Simulation summary

Within HSEsol, tetragonal LuCuF2Cl2 (P4mm) is found to have a calculated bandgap energy of 2.42 eV.